| compound | space group | system | method | remark | result |
|---|---|---|---|---|---|
| adsorbate-free W(110) | - | band of the up-and-down vibration of H bonded to three W (mixed with the in-plane vibration of H bonded to three W; one mode per cell) at the reacting site after the step EtSH → SEt* + H* (EtSH dissociates at a bond to H), 1.1 nm² per periodic cell | GGA-PBEsol | not checked against measurements; the product may have lower forms | infrared intensity (per cell, field normal to the surface) 0.0 km/mol |
| Cu | Fm-3m, cubic | randomly distributed Mn_Cu substitutional defects, 2.9 defects per 100 lattice sites, initialized ferromagnetically | GGA-PBEsol | from only two cells | typical distance from Mn to the nearest Mn 4.18 Å; typical distance from Mn to the nearest Cu 2.52 Å; typical distance from Cu to the nearest Cu 2.50 Å |
| gas-phase dissociative ionization e⁻ + CoCp(CO)(py) → CoCp(CO)⁺ + pyridine + 2 e⁻ | - | py: pyridine | ωB97M-V//ωB97X-D3(BJ) | not checked against measurements; a ground state's spin is unsure | thermochemical threshold energy at 0 K 7.84 eV |
| H-terminated Si0.5Ge0.5(100)-(2×1) with one H per dimer atom | - | etch step H(g) → H (on the site's neighbour Si), with the surface's Si-Si parted (the first reaction of H• near the Ge-Si back bond of (*Ge)(*Si)(*SiH)GeH), near the site: one Si that starts bonded to Si at 2.34, Si at 2.36, Si at 2.39 and Ge at 2.40 Å, 1.22 nm² cell | r²SCAN+rVV10 | one random arrangement of the alloy | zero-point correction to the reaction energy (from the separated reactants to the product) 0.19 eV |